Calculated properties

Crystal	Space group	System	Method	Remark	Emission width at 0 K (hole capture at charge -2) [eV]
monoclinic HfO2	P21/c	N on O's site next to interstitial H, on the O site with 4 Hf neighbours at a mean 2.20 Å, net spin 1 μB at charge -1 and 0 μB at charge -2, in a metastable form at charge -1	DFT-r2SCAN	one charge is never the lowest (negative U); the pair isn't bound at some charges; the host also self-traps holes; such values missed their lab check	0.50